DFT results

[rev-vdW-DF2] SiF2I2 adsorbed on Mo/Si-terminated tetragonal MoSi2(110): shortest Si_ads–Si_surf distance = 2.48 Å, minimum adsorbate–surface F–Mo distance = 2.38 Å, minimum adsorbate–surface I–Mo distance = 2.84 Å, maximum F–Si bond distance in the adsorbate = 1.71 Å, Si–I bond length in the adsorbate = 2.77 Å
[rev-vdW-DF2] SiH3SiHSiH3 adsorbed on Ni/Si-terminated NiSi(111) precovered with 1.3 iPr-amd per nm², 1.54 nm² cell, iPr-amd: N,N'-diisopropylacetamidinate (remark: an adsorbed state may be short-lived): shortest Si_ads–Si_surf distance = 2.37 Å, maximum Si–H bond distance in the adsorbate = 1.51 Å, Si–Si bond length in the adsorbate = 2.36 Å